At the optB88-vdW//rev-vdW-DF2 level, the reaction Cu(P(CH3)3)(acac)* → Cu(P(CH3)3)* + acac* on Al-terminated θ-CuAl2(001) precovered with 16.4 H per nm² (1.83 nm² cell, acac: acetylacetonate) (remark: the same calculation in rev-vdW-DF2 missed its lab check on clean surfaces' barriers; the surface itself rearranges; the layer rearranges into a higher form than its reference, and a lower one may exist; may include a further rebuilding of the surface; the clean surface's value is doubtful; further bonds break past the saddle) shows a ΔΔE_TS (covered − clean, each vs. gas phase) of 1.77 eV.
According to r2SCAN on HSE06 geometries, a F-on-C substitution adjacent to a vanadium-on-Si substitution in 4H-silicon carbide (4H polytype, charge +2, spin 1, on the hexagonal site of C and the quasi-cubic site of Si, about C1 symmetry, nucleus: V with 3 C at 1.99 to 2.03 Å and 1 F at 2.06 Å, part of the defect and with the most spin) (remark: transition-metal guests' couplings missed their lab check; the orbital term is left out, and may be large) has an isotropic part of the ⁵¹V A tensor of -28.7 MHz and a b(⁵¹V) (A_∥ = a + 2b) of 12.6 MHz.